compound; space group; system; functional; result
Gd11Y5O24; C2, monoclinic; -; DFT (r2SCAN); atomic volume 15.5 Å³ per atom
Ga4SiO8; C2/m, monoclinic; temp. 600 K; DFT (r2SCAN); "median group velocity of heat-carrying phonons along the direction of highest thermal conductivity 3.0 km/s; median τ of heat-carrying phonons along the κ_max direction 2.5 ps"